First-principles data

CrSbO4 (I-4m2) | r2SCAN with spin–orbit coupling | magnetocrystalline anisotropy constant -0.11 MJ/m³ | magnetic anisotropy energy (MAE) -0.048 meV per magnetic atom
lutetium niobate (#12), hole carriers | HSE06 with spin–orbit coupling (remark: The holes are so heavy that they may hop rather than move in bands, which the calculation assumes) | Seebeck coefficient α for a doping density of 1e+18/cm³ at 600 K 875 μV K⁻¹ | Seebeck coefficient α for a doping density of 1e+19/cm³ at 600 K 676 μV K⁻¹ | Seebeck coefficient α for a doping density of 1e+20/cm³ at 600 K 478 μV K⁻¹ | Seebeck coefficient α for a doping density of 1e+21/cm³ at 600 K 278 μV K⁻¹
VNi2P2 (#164) | r2SCAN with spin–orbit coupling | orbital moment of V with magnetisation in the [−0.23 −0.46 1] direction -0.012 μ_B | orbital moment of Ni with magnetisation in the [−0.23 −0.46 1] direction 0.003 μ_B
Sc2Ir3Si (#166), 193Ir nuclear gamma resonance (NGR) spectrum | r2SCAN | quadrupolar splitting for Ir 4.59 mm/s | principal component of the electric field gradient at the iridium site 25.8 ×10²¹ V/m² | EFG asymmetry (Ir) 0.99
NiClF3 (#1) | r2SCAN+U+rVV10 shifted to the HSE06 gap | coefficient of direct absorption for 589 nm light 16 per μm
CaFeSi (#67) | r2SCAN+rVV10 | principal component of the electric field gradient at the calcium site 0.13 ×10²¹ V/m² | EFG asymmetry (Ca) 0.41 | EFG asymmetry (Fe) 0.72
Mn2RuSi (#216) | r2SCAN | Mn RMS displacement per axis at 298 K 0.070 angstrom | Ru RMS displacement per axis at 298 K 0.072 angstrom | Si RMS displacement per axis at 298 K 0.076 angstrom
KPuGeS3 (#11) | r2SCAN+rVV10 shifted to the HSE06 gap | direct optical absorption onset E_onset at 10 μm⁻¹ 2.81 eV
gold(III) fluoride (#167), 197Au nuclear gamma resonance (NGR) spectrum | r2SCAN | quadrupolar splitting for Au -0.09 mm/s | principal component of the electric field gradient at the gold site -0.87 ×10²¹ V/m² | EFG asymmetry (Au) 0.00
MnAu2F8 (#2) | r2SCAN+U+rVV10 | magnitude of CQ(Au) 289 MHz | Au NQR frequency ν_NQR (highest line) 152 MHz
Sr2LaZn (#99) | r2SCAN | EFG asymmetry (La) 0.00 | EFG asymmetry (Zn) 0.00
YAgSe2 (#19), Se_i | r2SCAN with HSE06 band edges (remark: further charges may be stable) | (0/2-) thermodynamic transition level above the valence band edge 1.25 eV | (0/2-) thermodynamic transition level below the conduction band edge 0.80 eV
CrNiPt3 (#63) | r2SCAN with spin–orbit coupling | magnetocrystalline anisotropy constant 4.30 MJ/m³ | magnetic anisotropy energy (MAE) 0.94 meV per magnetic atom
AuIrS2 (#13) | r2SCAN | principal component of the electric field gradient at the gold site -39.0 ×10²¹ V/m² | EFG asymmetry (Au) 0.20 | magnitude of CQ(Au) 516 MHz | Au NQR frequency ν_NQR (highest line) 260 MHz | principal component of the electric field gradient at the iridium site 13.7 ×10²¹ V/m² | EFG asymmetry (Ir) 0.33
Mn2Ir5SnB2 (#127) | r2SCAN | EFG asymmetry (B) 0.26
YRhIrGe2 (#129), 193Ir nuclear gamma resonance (NGR) spectrum | r2SCAN | quadrupolar splitting for Ir 1.18 mm/s | principal component of the electric field gradient at the iridium site 7.65 ×10²¹ V/m² | EFG asymmetry (Ir) 0.00
Sc6IrSn2 (#189), 193Ir nuclear gamma resonance (NGR) spectrum | r2SCAN | quadrupolar splitting for Ir 5.18 mm/s | principal component of the electric field gradient at the iridium site 33.6 ×10²¹ V/m² | EFG asymmetry (Ir) 0.00
AuNp(PO4)2 (#2) | r2SCAN+U | principal component of the electric field gradient at the gold site -33.7 ×10²¹ V/m² | EFG asymmetry (Au) 0.18 | magnitude of CQ(Au) 446 MHz | Au NQR frequency ν_NQR (highest line) 224 MHz
Fe4Au (I4/m) | r2SCAN with spin–orbit coupling | orbital moment μL of Fe for spins parallel to the c axis 0.048 μ_B | orbital contribution to the Fe magnetic moment with spins oriented along the a axis 0.048 μ_B
Ag3In2GaSe6 (C2) | r2SCAN+rVV10 and r2SCAN | h⁺ polaron eff. mass 0.37 m0
Mg6AuIn2 (#189) | r2SCAN | principal component of the electric field gradient at the gold site 17.5 ×10²¹ V/m² | EFG asymmetry (Au) 0.00 | magnitude of CQ(Au) 231 MHz | Au NQR frequency ν_NQR (highest line) 116 MHz
La2SiO4(CO3) (#2), CB electrons | HSE06 with spin–orbit coupling | maximum PF/τ at room temperature 6.7 ×10¹⁰ W/(m K² s) | maximum PF/τ at 600 K 7.6 ×10¹⁰ W/(m K² s) | maximum PF/τ at 900 K 7.1 ×10¹⁰ W/(m K² s)
TiMnGa (P63/mmc) | r2SCAN with spin–orbit coupling | magnetocrystalline anisotropy constant -0.079 MJ/m³ | magnetic anisotropy energy (MAE) -0.022 meV per magnetic atom
La2Pt4AuP3 (#115) | r2SCAN | magnitude of CQ(Au) 101 MHz | Au NQR frequency ν_NQR (highest line) 50.3 MHz